First-principles data

1. magnesium zinc oxide Mg2ZnO3 (#194): rigid-ion Morse (force field) energy relative to the ordered P-3m1 structure 0.728 meV/atom
2. magnesium zinc oxide MgZnO2 (#156): PBEsol+U+D4 energy relative to the ordered P-3m1 structure -1.416 meV/atom